Task: estimate the mTASK result for a lead substitutional on silver (3-fold site) in triclinic Ag$_2$VAsO$_6$ in P$\bar{1}$ (1 in every 8 substituted).
Answer: total spin magnetic moment of the cell 1 μB and maximum site-projected spin moment 0.522 μB